DFT results

Within rev-vdW-DF2, SiF3N(CH3)2* → SiF2N(CH3)2* + F* on the Si-terminated C54-TiSi2(111) surface (remark: this method missed its lab check; the saddle is mainly another motion than the bond's breaking) is found to have an activation energy (E_a) relative to the adsorbed reactant state of 0.73 eV and a transition-state level on the energy profile, with the gas-phase reactant as zero of 0.22 eV.

Interstitial H in diamond cubic Si [Fd-3m] (charge +1, no free-carrier scattering, 1e20 defects/cm³, 300 K, relaxation-time approximation) was studied in PBEsol (partly with r2SCAN force constants) + T-matrix and Boltzmann transport (remark: the same calculation in r2SCAN missed its lab check on dopants that give free carriers; rough, as an atom is too loosely held to be harmonic; rough, as it relaxed to another structure than r2SCAN's; that move may be an artifact of one k-point; rough, as its distortion may be an artifact of one k-point), where its frequency below which phonons contribute 50% of κ_L equals 1.7 THz and its phonon mean free path ℓ at which the normalised accumulated κ is 50% equals 1400 nm.

Within HSE06-D3(BJ)//r2SCAN+rVV10, the reaction [C2F3O2]* + MoCl5 → Cl* + [C2F3O2]MoCl4 at a full inhibitor layer of CF3COOH (bound by CF3COOH + OH* → C2O2F3* + H2O; 3.4 per nm²), less one molecule per cell, on amorphous SiO2 with 4.1 OH per nm² (1.45 nm² cell) (remark: not checked against measurements; one patch of a glass that a learned potential made; the slab has a lower form) is found to have an apparent activation energy relative to the separated reactants of 1.38 eV, an E_a from the adsorbed state of 2.15 eV, a ΔE_rxn (separated reactants → adsorbed products) of -0.14 eV and an overall reaction energy, separated reactants to separated products of 0.22 eV.

Within r2SCAN ΔSCF, an O atom (neighbours Zn at 1.85 Å (which has 3 O), Zn at 1.97 Å (5 O), In at 2.09 Å (5 O); 2.97 Å from the defect) at an O vacancy (charge +2; the missing O was bonded to 2 In, 1 Ga and 1 Zn; nearest metals Zn at 2.5 Å, In at 2.5 Å, Ga at 2.7 Å, In at 2.8 Å and Zn at 3.1 Å) in a-InGaZnO4 (remark: not checked against measurements; a learned potential made the glass; without the cell's charged background, about 0.2 eV higher per unit of positive charge) is found to have an O 1s core-level shift (CLS) from the mean O binding energy in the pristine film of -0.29 eV.